amorphous InGaZnO4 (cooled at 270 K/ps), O atom (bonded to 2 In and 1 Zn; 2.94 Å from the defect) at an O vacancy holding one H (charge +1; as H on metal; the missing O was bonded to 2 In and 2 Ga; nearest metals Ga at 1.8 Å, In at 2.1 Å, Ga at 2.3 Å, In at 2.5 Å and In at 3.6 Å); HSE06 on r2SCAN geometries (remark: such values missed their lab check; a learned potential made the glass); oxygen-17 quadrupolar coupling C_Q: 6.44 MHz